First-principles data

Within optB88-vdW//rev-vdW-DF2, the CH3CH2CH2CH3/Ir(100) adsorption system (remark: the same calculation in rev-vdW-DF2 missed its lab check) is found to have an adsorption energy (negative values indicate binding) of -0.65 eV and a formation energy referenced to gas-phase CH4 and H2 of 1.31 eV.